Calculated properties

Calculations on Mo4CoPtNi2 (P4/mmm) with PBE+rVV10L yield a magnetic moment per atom of 0.17 μB/atom. Calculations on a (001) film of FeCo3 (about 8 Å thick ({111} on the underlying cubic axes), with Cu for the outermost Fe) with rSCAN yield a magnetic moment per atom of 1.36 μB/atom. With WC, we obtain for the (110) surface plane of tetrataenite (NiFe) (7.0-Å-thick slab) a magnetic moment per atom of 1.67 μB/atom. Calculations on a slab model of the (001) surface of CoPtNi (~13 Å thick ({0001} of the parent hexagonal lattice), outermost Pt replaced by Pd) with PBEsol yield a magnetic moment per atom of 0.98 μB/atom. Calculations on MnFeCo6Pt2Ni6 (I-42m) with PBEsol yield a magnetic moment per atom of 1.25 μB/atom. With PBEsol, we obtain for vanadium(IV) oxide(R) a magnetic moment per atom of 0.33 μB/atom. With PBEsol, we obtain for the (111) surface plane of L12 Fe3Pt (4.2-Å-thick slab) a magnetic moment per atom of 2.26 μB/atom. Calculations on FePt2Ni2 (R-3m) with PBEsol yield a magnetic moment per atom of 0.88 μB/atom. Calculations on the (001) surface plane of MnFe2Co2 (Immm) (12.3-Å-thick slab) with PBEsol (remark: doubtful) yield a magnetic moment per atom of 0.94 μB/atom. With PBEsol, we obtain for MnFe5 (C2/m) a magnetic moment per atom of 1.89 μB/atom. Calculations on the (101) surface plane of RbFe2Bi2 (I4/mmm) (3.5-Å-thick slab) with PBE yield a magnetic moment per atom of 1.05 μB/atom. Calculations on the (100) surface of PtNi6 (C2/m) (5.0 Å film) with PBEsol yield a magnetic moment per atom of 0.65 μB/atom. With r2SCAN, we obtain for the (110) surface plane of Ni2Cu3 (I4/mmm) (5.3-Å-thick slab) a magnetic moment per atom of 0.19 μB/atom. Calculations on an ultrathin sheet of VSnSe2S2 with PBEsol yield a magnetic moment per atom of 0.10 μB/atom. With LDA, we obtain for the (110) surface plane of beta-cobalt metal (3.7-Å-thick slab) a magnetic moment per atom of 1.82 μB/atom. Calculations on BiAsFeAlO6 (R3) with PBEsol0 yield a magnetic moment per atom of 0.50 μB/atom.